## CH$_3$OH* → CH$_2$OH* + H* on Ru(0001) precovered with 11.8 O/nm², periodic surface cell of 1.02 square nanometres
rev-vdW-DF2 results
remark: not checked against measurements
energy of reaction with all species adsorbed separately: 0.65 eV